compound  symmetry  measured  functional  static dielectric constant κ
TlInS₂-II  -  TlInS2 (C2/c): static permittivity 16 (single crystal, along c, approximate, weakly dependent on temperature and frequency)  r2SCAN+rVV10  34.6
r-BN  R3m  BN (phase not stated): static permittivity 7.1  r2SCAN+D4  5.2
monoclinic Sr₇W₄O₁₉  No. 5  -  DFT-r2SCAN  39.3
rhombohedral AgScS₂  No. 166  -  r2SCAN+rVV10  25.4
trigonal LaAgCdAs₂  No. 156  -  r2SCAN+rVV10  24.8
NaBO2  P63/m  -  DFT-r2SCAN  4.4
KI  P63/mmc  KI (NaCl structure, Fm-3m): static permittivity 4.94  DFT-r2SCAN  3.9
monoclinic Rb₄WO₅  No. 5  -  DFT-r2SCAN  8.0
CaZn2As2  P-3m1  -  DFT-r2SCAN  18.9
pyrite-type GeO₂  -  GeO2 (phase not stated): static permittivity 7.44 (in the basal plane, 298 K, infrared)  DFT-r2SCAN  17.8
SI2  P42nm  -  DFT-r2SCAN  64.1
Rb2PbF6  P31c  -  DFT-r2SCAN  6.8
hexagonal Li₂O₂  -  -  DFT-r2SCAN  8.6
YCuTe2  P3m1  -  r2SCAN+rVV10  16.6
CaGeN2  I-42d  -  r2SCAN+rVV10  14.5
tetragonal Li₂GaAlSi₂  No. 115  -  DFT-HSE06  18.3